First-principles data

(100)-oriented Ga4AlPAs4 surface [I-4m2], 4.0-Å-thick slab; PBE+D3; calculated direct gap E_g,dir 1.626 eV
Pb2SSe [R-3m], (11-20) surface, 4.3 Å film; rev-vdW-DF2; surface energy per unit area 0.34 J m-2
(10-10)-oriented w-AlN surface, 8.1-Å-thick slab; MEAM (force field); surface energy per unit area 1.61 J m-2
GaAlNP [P3m1]; PET-OMat-S (machine-learned potential); cell volume per atom 15.6 Å3/atom
GeSiO4 [I41md]; DFT-PBEsol; calculated direct gap E_g,dir 3.007 eV
Si4C3Ge [Amm2], point defect C_i×, 48-atom supercell; DFT-PBEsol; density of states within about 0.4 eV of the Fermi energy 0.065 states/eV per atom
SnGeSi10 [P1], point defect H_i×, pure-element reservoirs, 24-atom supercell; DFT-PBEsol (remark: doubtful: it includes the strain energy of another functional's geometry); defect formation enthalpy ΔH_f 1.02 eV
BaCaTi2O6 [Amm2], point defect V_Ti×, pure-element reservoirs, 30-atom supercell; SevenNet-0 (machine-learned potential); defect formation enthalpy ΔH_f 11.60 eV
ordered MoSe1.75S0.25, free-standing 2D crystal; DFT-HSE06 (remark: doubtful); electron affinity χ 3.59 eV
ordered W0.5Mo0.5Te2 [P-6m2], point defect Te_i×, pure-element reservoirs, 24-atom supercell; DFT (LDA) (remark: doubtful: it includes the strain energy of another functional's geometry); defect formation enthalpy ΔH_f 3.51 eV
Li2AgCu2Cl5 [C2/m]; DFT-PBE; K_0 18 GPa
(001)-oriented ZnSnO3 surface [C2/m], 12.0-Å-thick slab; HSE06@PBE; ionization potential (IP) 9.03 eV
(10-10)-oriented NbMn surface [R-3m], 3.4-Å-thick slab; DFT (LDA) (remark: doubtful); density of states within about 0.2 eV of the Fermi energy 1.342 states/eV per atom
Ta2CSe [P-6m2]; SevenNet-0 (machine-learned potential); lowest zone-center optical phonon frequency (negative if imaginary) 75.10 cm⁻¹
(100)-oriented Sr4As2O surface [I4/mmm], 7.3-Å-thick slab; DFT-r2SCAN; work function φ 2.93 eV
ordered GaTe0.5S0.5, free-standing 2D crystal; vdW-DF (remark: doubtful); electron affinity χ 4.10 eV